crystal; symmetry; method; formation energy [eV per atom]; expt.
tetragonal Co2LuB2; I4/mmm, no. 139; r2SCAN; -0.54; -
orthorhombic ordered Mn3Fe2Ge2.5Si0.5; Amm2, no. 38; r2SCAN; -0.17; -
tetragonal Ra2P; I4/mmm, no. 139; r2SCAN+D4; -0.76; -
PbO; P-43m; r2SCAN; -1.17; PbO (phase not stated): formation enthalpy -52.5 kcal/mol (298 K)